r2SCAN+rVV10 predicts that a surface Ir atom (bonded to 9 Ir, and to Ge of the adsorbate; 0.1 Å above the adsorbate-free surface's top heavy atom) beside reacted GeCl4 (split into Cl3Ge (on Ir) and Cl (on Ir)) on Ir(111) (clean surface) (adsorbate coverage of 0.98 per nm²) (remark: other products may be lower) has a smallest bond length d(Ir–Ir) of 2.70 Å, a longest Ir–Ir bond of 2.79 Å and an Ir–Ge(ads) bond length of 2.34 Å.